Within HSEsol, KLaRu2O6 [P4/mmm] (remark: doubtful) is found to have a largest on-site spin moment of 1.393 Bohr magnetons.

beta-SbO2 was studied in DFT-r2SCAN, where its shortest Sb–X distance (X any atom) equals 1.971 Å.

Within GFN1-xTB (tight binding), GeSi2N4 [Cc] (-2% uniaxial strain along [001]) (remark: doubtful) is found to have a direction-averaged hole mass m_h (harmonic mean) of 2.415 m_e.

Mn3Sn [P63/mmc] was studied in PET-OMat-S (machine-learned potential), where its cell volume per atom equals 13.1 Å3/atom.